Calculations on the initial uptake of tetrakis(dimethylamido)hafnium after the inhibitor trimethoxy(propyl)silane (100 Pa; a layer with a one-molecule gap in each cell wherever it stays) on uncovered W(110) compared with hydroxyl-covered monoclinic ZrO2(-111), bridging OH density 4.5 nm⁻² (precursor at 10 Pa) with transition-state theory on r²SCAN+rVV10 (no better than guessing on published processes) (remark: this method missed its lab check on sticking probabilities; first steps on ideal surfaces, not a film's selectivity; this approach missed its lab check on selectivity; uptake on ZrO2 may be too low) yield a log10 of the uptake selectivity for W(110) over ZrO2 (ratio of rates) at 150 °C of 0.0.